Computed values

[PBEsol] volume diffusion of ruthenium in its own lattice (remark: the same calculation in r2SCAN missed its lab check): migration barrier of the Ru vacancy = 2.45 eV, migration barrier of the Ru self-interstitial = 0.19 eV